{"compound": "AlIn2Ga3N6", "space_group": "C2/m, #12", "method": "DFT-PBE", "remark": "doubtful: the cell and its end members may not have kept one structure", "E_mix (ref. InGaN2 and AlGaN2, both R-3m) [meV/atom]": 46.85}